Computed values

| Formula | Symmetry | Method | Result |
|---|---|---|---|
| Y2AgGa3 | No. 156 | r2SCAN | interband ε2 (0.5 eV) 9.3; interband ε2 (0.75 eV) 16; interband ε2 (1 eV) 26; interband ε2 (1.25 eV) 35; interband ε2 (1.5 eV) 29; interband ε2 (2 eV) 32 |
| Mg8Ni2Rh | No. 12 | r2SCAN | interband ε2 (0.5 eV) 101; interband ε2 (0.75 eV) 62; interband ε2 (1 eV) 27; interband ε2 (1.25 eV) 17; interband ε2 (1.5 eV) 18; interband ε2 (2 eV) 17 |
| SrMgRh4 | No. 216 | r2SCAN | interband ε2 (3 eV) 11; interband ε2 (5 eV) 5.0 |
| La4SbNSe2 | Cmcm | r²SCAN+rVV10 | interband ε2 (3 eV) 7.1; interband ε2 (5 eV) 6.3 |
| CeYP2 | No. 166 | r2SCAN | interband ε2 (0.5 eV) 9.5; interband ε2 (0.75 eV) 2.5; interband ε2 (1 eV) 1.8; interband ε2 (1.25 eV) 4.8; interband ε2 (1.5 eV) 7.5; interband ε2 (2 eV) 12 |
| AgMnS2 | No. 194 | r2SCAN | interband ε2 (3 eV) 5.8; interband ε2 (5 eV) 6.2 |
| ScIr2B2 | No. 139 | r2SCAN | interband ε2 (0.5 eV) 22; interband ε2 (0.75 eV) 32; interband ε2 (1 eV) 19; interband ε2 (1.25 eV) 15; interband ε2 (1.5 eV) 16; interband ε2 (2 eV) 12 |
| Ta5GeSi2 | No. 140 | r2SCAN | interband ε2 (3 eV) 13; interband ε2 (5 eV) 13 |